Computed values

Compound  Symmetry  Functional  Result
NdMgCu4  F-43m  r²SCAN  density 7.32 g/cm³; energy above competing phases -2 meV/atom; states at Fermi level 0.43 per eV per atom
tetragonal Ti-Cd compound Ti4Cd3  I4/mmm, #139  r²SCAN  shear modulus 44 GPa; Young's modulus 116 GPa